First-principles data

Mg-In-Ga compound Mg9InGa2 (P4/mmm)
functional: LDA
electronic DOS in a window of about ±0.4 eV centered on the Fermi energy: 0.365 states/eV per atom

Nb-Co-Pt-Al compound NbCo5PtAl (Amm2)
functional: PBEsol
electronic DOS in a window of about ±0.4 eV centered on the Fermi energy: 1.187 states/eV per atom
spin polarization near the Fermi level: -38.94 %
highest spin magnetic moment among all atomic sites: 1.096 μB